First-principles data

Formula; System; Functional; ΔE vs. the undeformed cell [meV per atom]; Uniaxial membrane stress (negative in compression) [N/m]
S2 Se2 Ti1 Zr1; two-dimensional (2D) nanosheet, uniaxial strain of +1% in the sheet plane, transverse to the shortest primitive vector; PET-OMat-S+D3(BJ) (machine-learned potential); 0.778; 0.669